Calculated properties

rVV10 run on Ni3SeO5 (R3) (remark: doubtful: the cell and its end members may not have kept one structure) finished: enthalpy of mixing ΔH_mix from the P-3m1 end members NiO₂ and NiSe₂ = 95.49 meV/atom